| crystal | symmetry | system | theory | remark | result | measured |
|---|---|---|---|---|---|---|
| Sc2O2S | P63/mmc | Ti substituting for Sc, 25% Ti | HSE06 | - | calculated max. energy gap near E_F 1.419 eV; calculated HOMO-LUMO gap 0.000 eV; total spin moment per cell 1 Bohr magnetons; maximum site-projected spin moment 0.852 Bohr magnetons | - |
| VNbO4 | I41md | - | PBE+U | - | magnetic moment per atom 0.3 Bohr magnetons per atom | - |
| cubic ZrSrBaGeO6 | F-43m, #216 | neutral v_{Sr} defect, 40-atom cell, from the pure elements | TPSS | doubtful: it includes the strain energy of another functional's geometry | E_form 8.5 eV | - |
| YGaAlN3 | Cc | - | GGA-PBE | - | average bond length from Al to its 4 closest atoms 1.906 Å | - |
| orthorhombic Ti3Hf3N4O6 | Amm2, #38 | neutral Hf_{Ti} defect (next to 2 N and 4 O), 48-atom cell, from the pure elements | SevenNet-0 (machine-learned potential) | - | E_form -1.0 eV | - |
| tetragonal SrCsICl2 | P4mm, #99 | - | GGA-PBEsol | doubtful: it includes the strain energy of another functional's geometry | E_form -2.2 eV per atom | - |
| orthorhombic NaS | Cmcm, #63 | under +1.5% of biaxial strain in the (11-20) plane | TPSS | - | calculated max. energy gap near E_F 1.451 eV; calculated HOMO-LUMO gap 1.451 eV | - |
| bcc Li | - | - | PBE+D3 | - | calculated bandgap 0.0 eV | band gap 0 eV (bcc, a metal, no gap) |
| zinc-blende SiGe | F-43m | - | LDA | - | Voigt–Reuss–Hill shear modulus 57.23 GPa; VRH Young's modulus 140.0 GPa; elastic tensor component C11 141.2 GPa; elastic tensor component C12 55.96 GPa; elastic tensor component C44 69.75 GPa; Poisson's ratio from the Hill-averaged bulk and shear moduli 0.223 | - |
| trigonal GaInP2 | P3m1, #156 | (11-20) slab, 8.0 Å film | PBEsol+D3(BJ) | doubtful: it includes the strain energy of another functional's geometry | specific surface energy 0.9 J/m^2 | - |
| rhombohedral Sn4S7Se | R3m, #160 | neutral Se_{Sn} defect (next to 6 S), 24-atom cell, from the pure elements | PET-MAD-S 1.6 (machine-learned potential) | - | E_form 2.6 eV | - |
| monoclinic SiSn | Cm, #8 | (0 1 0) slab, 4.2 Å film, hydrogen-capped | GGA-PBEsol | - | slab thickness between the outermost non-H nuclei 2.375 Å; smallest separation between two non-hydrogen atoms 2.334 Å | - |
| orthorhombic TiBaO3 | Amm2, #38 | - | GGA-PBE | - | calculated max. energy gap near E_F 2.187 eV; calculated HOMO-LUMO gap 2.187 eV | TiBaO3 (P4mm): band gap 3.25 eV |
| orthorhombic RuTiO4 | Cmmm, #65 | - | WC | - | density of states within about 0.4 eV of the Fermi energy 0.554 states/eV per atom; spin polarization near the Fermi level -33.45 %; maximum site-projected spin moment 0.725 Bohr magnetons | - |
| Sc3In2N5 | C2/m | Ca substituting for Sc (site 1 of 2), 1 in 9 | GGA-PBEsol | - | a-axis length 10.59 Å; lattice parameter b 3.245 Å; c 7.909 Å; average distance from the impurity site to the 6 nearest atoms 2.365 Å; change in cell volume per atom 1.542 % | - |
| Ge4SSe3 | Pm | Al substituting for Ge (site 3 of 4), 1 in 16 | LDA | doubtful: the moment doesn't fit the electron count, so bands are partly filled on this k-mesh | total spin moment per cell 0.730 Bohr magnetons; maximum site-projected spin moment 0.112 Bohr magnetons | - |
| HfSnMoS6 | - | sheet | revPBE | - | calculated bandgap 0.2 eV | - |
| cubic MgO | Fm-3m, #225 | (1 1 0) slab, 7.5 Å film | LDA | doubtful: it includes the strain energy of another functional's geometry | specific surface energy 2.5 J/m^2 | MgO (Fm-3m): mean surface energy 1 J/m² (298 K, in vacuum) |
| orthorhombic Al2PtCo | Pmc21, #26 | - | GGA-PBEsol | - | E_form -0.6 eV per atom | - |
| SnPtS2Se2 | P2/m | sheet, 1 layer | rev-vdW-DF2 | - | E_form -0.4 eV per atom | - |
| monoclinic TiZr3Si4 | Pm, #6 | Al_{Si} defect (site 2 of 4), 1 in 16 | GGA-PBEsol | - | energy of substitution 0.9 eV | - |
| Zr8S12TeSe3 | - | 2D slab | GGA-PBEsol | - | electron effective mass 0.41 mₑ | - |
| tetragonal SnHgCa2 | I4/mmm, #139 | - | GGA-PBEsol | - | highest Gamma-point phonon wavenumber of the calculated cell 180.6 1/cm | - |
| rhombohedral NbInSi2 | R3m, #160 | - | GGA-PBEsol | - | E_form 0.1 eV per atom | - |